Calculated properties

At the PET-MAD-S 1.6 (machine-learned potential) level, B2Al3NP4 [R3m] shows a lowest zone-center optical phonon frequency (negative if imaginary) of 92.14 cm⁻¹.

According to r²SCAN+D3(BJ), C16H10ZnN4O2 [P-1] (remark: doubtful: it relaxed to a cell whose proportions differ from the given one's by over 8%) has a lowest zone-center optical phonon frequency (negative if imaginary) of -106.6 cm⁻¹, an average ε∞ of 3.302 and a direction-averaged n(0) of 1.817.

At the PET-OMat-S (machine-learned potential) level, NiAg5In4 [C2/m] shows a lowest zone-center optical phonon frequency (negative if imaginary) of 29.41 cm⁻¹.

According to DFT (PBEsol), W2RuPt9 [P4/mmm] has a lowest zone-center optical phonon frequency (negative if imaginary) of 61.24 cm⁻¹.